aqueous cleavage of the As-O bond of As(OH)2-OAs(OH)2 (a cluster model of the native oxide of a III-V compound of As) by OH⁻, 1 M etchant, 3 more waters treated explicitly, associative channel by LC-ωPBE-D3(BJ)/SMD//B3LYP-D4 (remark: this method missed its lab check; the change with temperature is unreliable) → log10 of the Eyring rate constant per bond (s⁻¹) at 80 °C and 1 M etchant 4.8
Si-N hydrolysis step in acidic wet etching of SiCN (modeled by the Si(OH)3-N(CH3)SiH3 cluster) with aqueous H3O⁺, 1 M etchant, 3 more waters treated explicitly, associative channel by LC-ωPBE-D3(BJ)/SMD//B3LYP-D4 (remark: this method missed its lab check; the change with temperature is unreliable; ωB97M-V's Si-N barriers are far below those from measured etch rates) → log10 of the Eyring rate constant per bond (s⁻¹) at 80 °C and 1 M etchant 5.9, log10 of the Eyring rate constant per bond (s⁻¹) at 160 °C and 1 M etchant 5.4